A substitutional As impurity at the S site (next to 3 Cd and 1 Mg) in monoclinic Cd3 Hg1 Mg2 S6 (Cm, #8) (1 in 18) was studied in r2SCAN, where its substitutional energy equals 2.79 eV.